First-principles data

When tetragonal BiGaPt₅ in P4/mmm, tetragonal is calculated with DFT-r2SCAN, the electronic density of states at the Fermi level N(E_F) is 0.31 per eV per atom. When monoclinic Cl₅InMgMn in C2/c, monoclinic is calculated with r2SCAN+U+rVV10, the nearest-neighbour bond length d(Mn–Cl) is 2.37 Å, the nearest-neighbour bond length d(Mg–Cl) is 2.43 Å and the nearest-neighbour bond length d(In–Cl) is 2.99 Å. We ran r2SCAN+rVV10 on trigonal Br₇Rh₃S in P3m1, trigonal and found that its formation enthalpy is -0.55 eV per atom. When cubic Cu₄TiZn in F4̄3m, cubic is calculated with DFT-r2SCAN, the unscreened Drude ħω_p is 1.69 eV, the lowest plasmon energy is 12.35 eV, the −ε_1/ε_2 at 633 nm is 0.15, the absorptance averaged over the solar spectrum in the opaque limit is 34 %, the light transmittance τ_v of a 10 nm layer is 17 % and the mean interband ε″ (800–2500 nm) is 75. When rhombohedral InNi₂Sr in R3m, rhombohedral is calculated with DFT-r2SCAN, the reflectivity for light of wavelength 450 nm is 49 %, the reflectivity for light of wavelength 550 nm is 55 %, the reflectivity for light of wavelength 633 nm is 61 % and the reflectivity for light of wavelength 650 nm is 61 %. When Y2NiGeO6 in P21/c is calculated with r2SCAN+U, the effective hole mass along a direction tilted 4° from the normal to the a–b plane is 1.7 mₑ, the b-axis hole mass m_h,b is 4.7 mₑ and the effective mass of holes at 4° to the a-axis is 5.5 mₑ. We ran DFT-r2SCAN on tetragonal Sn₂SrZn₂ in P4/nmm, tetragonal and found that its abs. cross section per particle volume (small sphere in water, 400–700 nm) is 10 μm²/μm³ and its abs. cross section per particle volume (small sphere in water, 700–1350 nm) is 6.0 μm²/μm³. We ran DFT-r2SCAN on tetragonal Co₁₄IrNi in P4/mmm, tetragonal and found that its plasma frequency is 5.56 eV, its rms electron group velocity at E_F is 4.19 ×10⁵ m/s, its electrical resistivity times electron MFP is 9.00 ×10⁻¹⁶ Ω m² and its spin polarization of the current is 55 %. We ran r2SCAN shifted to the HSE06 gap on PuF3 in P63/mmc and found that its index of refraction at 589 nm for light polarized perpendicular to the c-axis is 1.69 and its refractive index for 589 nm light polarised parallel to the c-axis is 1.72. In experiments on PuF3 (P-3c1), the refractive index is 1.684 (at 589 nm, in the basal plane) and the refractive index is 1.685 (at 589 nm, along c). When TaNb4Sn in C2/m is calculated with DFT-r2SCAN, the electronic density of states at the Fermi level N(E_F) is 1.01 per eV per atom. We ran r2SCAN+rVV10 on trigonal CaCl₆NpRb in P3̄1c, trigonal and found that its energy separation to the next valence band of the same spin is 0.00 eV and its energy spacing ΔE between the α- and β-spin valence-band tops is 2.99 eV. When tetragonal InNi₂Pt in P4/mmm, tetragonal is calculated with DFT-r2SCAN, the compression modulus is 184 GPa. We ran r2SCAN+rVV10 shifted to the HSE06 gap on triclinic C₁₀H₁₂IN₃O in P1̄, triclinic and found that its principal refractive index at 589 nm (24° from a) is 1.63, its RI at 589 nm (45° from the c axis) is 1.96 and its refractive index at 589 nm for light polarized at 35° to b is 2.18. We ran r2SCAN+U+rVV10 on trigonal Cl₆CrInPb in P312, trigonal and found that its ⟨q_Bader⟩(Pb) is 1.34 e, its ⟨q_Bader⟩(In) is 0.87 e, its ⟨q_Bader⟩(Cr) is 1.66 e and its ⟨q_Bader⟩(Cl) is -0.65 e. When LaGaN in R-3m is calculated with DFT-r2SCAN, the unsigned quadrupole coupling constant (QCC) of Ga is 10.1 MHz, the max. NQR freq. (Ga) is 5.06 MHz, the zz component of the N electric-field-gradient tensor in its principal axis system is 3.24 ×10²¹ V/m², the EFG asymmetry parameter η at the N site is 0.00, the unsigned quadrupole coupling constant (QCC) of N is 1.60 MHz and the max. NQR freq. (N) is 1.20 MHz. When CaNiPdO4 in Imma is calculated with r2SCAN+U, the magnetic moment is 0.00 μ_B/atom. We ran DFT-r2SCAN on tetragonal Ge₂InPr₂ in P4/mbm, tetragonal and found that its imaginary part of the interband dielectric function at 0.5 eV is 27, its imaginary part of the interband dielectric function at 0.75 eV is 22, its imaginary part of the interband dielectric function at 1 eV is 26, its imaginary part of the interband dielectric function at 1.25 eV is 28, its imaginary part of the interband dielectric function at 1.5 eV is 26 and its imaginary part of the interband dielectric function at 2 eV is 25. When AgIBr in P-1 is calculated with r2SCAN+rVV10, the average electron effective mass is 0.47 mₑ. We ran DFT-r2SCAN on trigonal C₃Hf₈N₃S₂ in P3̄m1, trigonal and found that its ⟨q_Bader⟩(Hf) is 1.92 e, its ⟨q_Bader⟩(C) is -2.14 e, its ⟨q_Bader⟩(N) is -2.02 e and its ⟨q_Bader⟩(S) is -1.45 e. When monoclinic O₈PdRbS₂ in C2/m, monoclinic is calculated with DFT-HSE06, the largest sphere-integrated Pd moment magnitude is 0.65 Bohr magnetons. When orthorhombic ordered Hg₀.₅Cd₀.₅S in Pmn2₁, orthorhombic is calculated with r2SCAN+rVV10, the ⟨q_Bader⟩(Hg) is 0.60 e, the ⟨q_Bader⟩(Cd) is 0.94 e and the ⟨q_Bader⟩(S) is -0.77 e. When Rb2PbCdBr6 in Fm-3m is calculated with DFT-r2SCAN, the r2SCAN gap without SOC is 2.25 eV. We ran DFT-r2SCAN on tetragonal HfIr₂Sc in P4/mmm, tetragonal and found that its calculated band gap with SOC is 0.00 eV. We ran r2SCAN+rVV10 on BiScSe2 in R-3m and found that its light transmittance τ_v of a 10 nm layer is 37 %, its width of the hyperbolic region is 0.97 eV and its mean interband ε″ (800–2500 nm) is 1.5.